DFT results

Q: What does DFT (PBE) give for a (112̄0) slab of Al₂As₃In (space group P3m1) (slab thickness = 4.1 Å)?
A: The computed VBM–CBM gap is 1.78 eV.

Task: estimate the DFT (PBEsol) result for Ag₆SnZn (space group Pmm2).
Answer: N(E) within ~0.4 eV of E_F 0.290 states/eV per atom

Task: estimate the DFT-LDA result for indium bismuthide (InBi) (space group Immm).
Answer: N(E) within ~0.4 eV of E_F 0.473 states/eV per atom

Q: What does DFT (PBE) give for ZrWN2 (space group P-6) (remark: doubtful: it includes the strain energy of another functional's geometry)?
A: The enthalpy of formation is -1.10 eV per atom.